Simulation summary

compound & case & functional & remark & stable charge with the Fermi level at the VBM of bixbyite In2O3 [e] & stable charge with the Fermi level at the CBM of bixbyite In2O3 [e] \\
\hline
hydrogen-decorated oxygen vacancy close to the a-Al2O3/bixbyite-In2O3(001) interface & at a depth of 0.0 Å from interface 1 in bixbyite In2O3 & HSE & one site in one model; shallow levels aren't counted; the passivant doesn't stay bonded at the defect; a nearby site is lower; a lower state of another sort isn't counted & 3 & 1 \\